{"compound": "H-covered Si(001)-(2×1) with rebonded SB step edges, apart from the reacting sites", "system": "reaction SiF4(g) → SiF3* + F* (dissociative adsorption) at two neighbouring rebonded atoms at a step's foot (bare Si and bare Si), 4.73 nm² supercell", "method": "rev-vdW-DF2//r²SCAN+rVV10", "remark": "not checked against measurements", "ΔE_ads before reaction (negative if bound) [eV]": -0.09, "reaction energy with the separated reactants as the zero of energy, to the product [eV]": -2.17}
{"compound": "α-cristobalite SiO2(101) with a surface F concentration of 4.9 × 10¹⁴ atoms/cm²", "system": "etch step (*O)SiF3 + HCl(g) → *OH + SiClF3(g) (HCl breaking the last Si-O back bond; once the site has reacted with 2 HF), cell area 1.63 nm²", "method": "HSE06-D3(BJ)//r²SCAN+rVV10 with a CCSD(T) cluster correction", "remark": "not checked against measurements", "energy of adsorption before reaction (negative = favourable) [eV]": -0.23, "E_rxn (non-interacting products minus non-interacting reactants) [eV]": 0.56, "E(adsorbed products) − E(separated reactants) [eV]": 0.16, "desorption energy E_des of the volatile product [eV]": 0.40}